First-principles data

B4 ZnO, B substitutional on O (B_O), defect charge +3, off-center B resembling an interstitial next to a vacancy, scattering by free carriers excluded, 1e20 defects per cm³ by HSE06 (partly with r²SCAN force constants) + T-matrix and Boltzmann transport (remark: the same calculation in r2SCAN missed its lab check on dopants that give free carriers; the defect's scattering is probably a little low; from a small supercell, whose images affect the defect strongly; the longest shear waves are probably too slow; the force constants are rough) => ⟨τph-def⁻¹⟩ at 0.5 THz (IFC perturbation only) 0.36 ns⁻¹, ⟨τph-def⁻¹⟩ at 1 THz (IFC perturbation only) 6.2 ns⁻¹